Computed values

According to r2SCAN+rVV10, delafossite AgScO2 (R-3m, No. 166) has a bulk modulus of 141 GPa.